Computed values

DFT (r2SCAN) run on Rb₅LiSbAs (space group R3m, no. 160), lattice fixed to that of K₅LiSbAs finished: mean electron effective mass = 0.20 m_e
DFT-PBEsol run on hexagonal germanium dioxide finished: mean electron effective mass = 0.40 m_e
optB88-vdW run on SrGeTe2 (space group P4/mmm) finished: mean electron effective mass = 0.14 m_e
DFT-PBEsol run on In2Al3N5 (space group C2/m) finished: mean electron effective mass = 0.34 m_e
DFT-PBEsol run on 3R-silver indium oxide, under biaxial strain of -1% in the (112̄0) plane (remark: doubtful: the gap is so narrow that the bands may be inverted) finished: mean electron effective mass = 0.31 m_e
r2SCAN+D3(BJ) run on C₇H₈S (space group P2₁, no. 4) finished: mean electron effective mass = 1.42 m_e
DFT (r2SCAN) run on Tl-Na-Bi compound TlNa₂Bi (space group Pmmn, no. 59) finished: mean electron effective mass = 0.20 m_e
r2SCAN+D3(BJ)-ATM run on C₁₀H₁₀Cl₄N₂Zn (space group P2₁/c, no. 14) finished: mean electron effective mass = 4.40 m_e